Simulation summary

alpha-germanium(II) selenide (Pnma, #62), Cr interstitial (Cr(i)) | r2SCAN+rVV10 with HSE06 band edges (remark: a lower state may be missing; a charge may not be stable; a further charge may be stable) | maximum stable charge state: 3 e
InP (indium monophosphide), Si-Be pair (Si(In)–Be(In)), q = 0, point group Cs | DFT (r2SCAN) (remark: further local modes may be missing; the cell may be too small) | mean Be–P distance over 3 neighbors of the defect Be atom in a 64-site cell with one k-point: 2.264 Å | mean Si–P distance over 4 neighbors of the defect Si atom in a 64-site cell with one k-point: 2.325 Å | total spin moment m_spin: 0 Bohr magnetons
c-diindium trioxide, vanadium on the In site, charge +1, spin 1/2, on the In site with 6 O at a mean 2.19 Å, about C2 symmetry, nucleus: In with 6 O at 2.13 to 2.26 Å, 3.35 Å from the atom with the most spin, mean of 2 alike | r2SCAN on HSE06 geometries (remark: the sign means little, as η is near 1) | NQCC of ¹¹⁵In: 90.5 MHz
a free-standing (001) film of 6 cation layers cut from polar orthorhombic (Pca21) Hf0.5Zr0.5O2, polar axis c, Hf and Zr in alternate planes, 1×2 cell, with 2 × (OH⁻ added on the positive face and H⁺ added on the negative face), doped with 1 La for Hf and 1 F for O per 53 Å² cell, dopants in the outermost cation layer at the polarization's negative face | r2SCAN+rVV10 (remark: not checked against measurements) | distance between the closest pair of La and F atoms: 2.85 Å | mean change of the bond vectors well away from the dopants: 0.01 Å
a-InGaZnO4 cooled at a rate of 3 × 10¹² K/s, Ga atom (bonded to 4 O; 3.70 Å from the defect) at an O vacancy (charge +2; the missing O was bonded to 1 In, 1 Ga and 1 Zn; nearest metals In at 2.1 Å, Ga at 2.4 Å, Zn at 2.7 Å, Ga at 3.6 Å and Ga at 3.7 Å) | LAK on r2SCAN geometries (remark: such values missed their lab check; a learned potential made the glass; includes a lasting rearrangement of the glass) | C_Q(⁷¹Ga): 12.7 MHz
α-quartz silicon(IV) oxide, Li-Sn pair (Li(i)–Sn(Si)), charge 0, spin 1/2, about C1 symmetry, nucleus: O with 1 Si at 1.59 Å and 1 Sn at 1.97 Å, 1.97 Å from the atom with the most spin | hybrid DFT (HSE06) | ¹⁷O HFC principal value Aii (lowest in magnitude): -92.0 MHz | ¹⁷O A-tensor eigenvalue of intermediate magnitude: -92.3 MHz | principal component of A(¹⁷O) with the largest absolute value: -159 MHz | A_iso^core(¹⁷O): 17.0 MHz
Ta (elemental tantalum) (Im-3m, #229), Cu randomly substituted for Ta, N_defects/N_sites = 6.0/100 | DFT (PBEsol) | r.m.s. atomic displacement √⟨u²⟩ relative to the lattice sites: 0.05 Å | largest principal strain against the equal-volume perfect lattice in any cell, good to 2 points: 0.4 %
cubic SrTiO3:Sb (Pm-3m) with Sb_Ti on 3.7% of Ti sites, 6.2×10²⁰ cm⁻³, non-SOC calculation, ordered array of neutral impurities, host at its undoped r2SCAN lattice constants | TASK on r2SCAN geometries (remark: not checked against measurements; forms that distort the whole host were lower) | relative band velocity at EF (doped/undoped, with the dopant-array band-folding correction): 0.99 | spectral weight of the unfolded band at the Fermi surface: 87 % | projection of the band onto Sb atoms at the Fermi surface: 0.0 % | host band weight on the substitution site before doping (at the Fermi surface): 3.6 %